The band of the La-O stretch of OH bonded to La (one mode per cell) at the reacting site after the step La-O-H* + HfCl4 → La-O-HfCl3* + HCl (earlier: LaCp3 binds at O-H and loses Cp as CpH, then H2O replaces the grafted group's Cp with OH, releasing CpH (twice)) on α-cristobalite SiO2(101) with 4.9 single silanols per nm² (1.6 nm² cell) was studied in r²SCAN+rVV10 (remark: the product may have lower forms; less sure, as it couples to atoms that were held), where its share of the named motion in the band equals 72 %. The band of the wag of CH2 bonded to two C (mixed with the C-C stretch of CH2 bonded to two C; C-C stretch of CH bonded to two C and Ru; the lower in wavenumber of 2 such; one mode per cell) at the reacting site after the step Ru(chd)(CO)3 → Ru(chd)(CO)2* + CO (chd = 1,3-cyclohexadiene) on β-Si3N4(0001) with 6.0 NH2/nm² and 6.0 NH/nm² (supercell cross-section 1.5 nm²) was studied in r²SCAN+rVV10 (remark: the product may have lower forms), where its share of the named motion in the band equals 39 %. The band of the torsion of OH2 bonded to Al (mixed with the Al-O stretch of OH bonded to Al; one mode per cell) on AlN(0001) with three OH and one H2O per four surface Al atoms (one adsorbate on each) (supercell cross-section 1.0 nm²) was studied in r²SCAN+rVV10 (remark: the slab has an unscreened polarization field; noisy force constants), where its share of the named motion in the band equals 36 %. The band of the bend of CH bonded to two C and Ru (mixed with the C-C stretch of CH bonded to two C and Ru; the highest in wavenumber of 5 such; one mode per cell) at the reacting site after the step Ru(EtCp)2 → C14H17Ru* + H* (Ru(EtCp)2 dissociates at a C-H bond of an ethyl's CH3) on clean Ir(111) surface (supercell cross-section 1.0 nm²) was studied in r²SCAN+rVV10 (remark: the product may have lower forms), where its share of the named motion in the band equals 45 %.